| Formula | Symmetry | Case | Functional | Remark | Result |
|---|---|---|---|---|---|
| Hf2SnS5Te | P3m1 | biaxially strained by +4.5% in the (0001) plane | rev-vdW-DF2 | - | cell volume per atom 25.0 Å3/atom |
| Ga3Al4As6Sb | Imm2 | - | r2SCAN meta-GGA | - | calculated energy gap 1.17 eV |
| Y3Sc3AsSe5 | Cm | - | r2SCAN meta-GGA | - | cell volume per atom 22.4 Å3/atom |
| Rb2SBr4 | I4/mmm | +1.5% shear deformation between [100] and [001] | DFT (PBEsol) | - | calculated energy gap 1.81 eV |
| TiPdAl | P63/mmc | - | DFT-LDA | - | bulk modulus K 160 GPa |
| CaEuFe4Si4 | Cmmm | -3% biaxial strain in the (010) plane | PBEsol+SOC | doubtful: the average over energy may be far from the value at the Fermi level itself, and can even change the other way | density of states N(E) averaged over approximately E_F ± 0.2 eV 1.307 states/eV per atom |
| CuCrTe2 | R-3m | under 8 GPa | WC | - | density of states N(E) averaged over approximately E_F ± 0.2 eV 0.424 states/eV per atom; average Fermi velocity 4.698 10⁵ m/s; spin polarization near E_F -16.39 %; largest local magnetic moment (spin contribution) 2.135 μ_B |
| TmCuGe | P63mc | - | SevenNet-l3i5 (machine-learned potential) | - | lowest optical phonon frequency at Γ (imaginary shown as negative) 77.78 1/cm |
| Sr4Ir4Ga2SiGe | I4mm | +2.4% [100] uniaxial strain | r2SCAN meta-GGA | - | unit cell dimension c 15.10 angstrom; crystallographic density D_x 8.004 g/cm3; mean nearest-neighbor separation 2.700 angstrom; d_min(Si–first shell) 2.405 angstrom; maximum distance from Si to its first-shell neighbors 2.405 angstrom; mean transverse strain ε_trans -0.811 % |
| Rh2CoGe | I4/mmm | - | DFT-LDA | - | formation energy -0.25 eV/atom |
| He | P63/mmc | under 1.5 GPa | rVV10 | - | arithmetic mean of the Voigt and Reuss shear moduli 3.40 GPa; polycrystalline Young's modulus (Hill) 9.00 GPa; elastic stiffness constant C11 13.54 GPa; elastic stiffness constant C12 7.01 GPa; elastic stiffness constant C13 5.04 GPa |
| HfW2S8 | P-3m1 | - | PET-OMAD-S+D3(BJ) (machine-learned potential) | without LO-TO splitting | ω_max(Γ) 531 1/cm |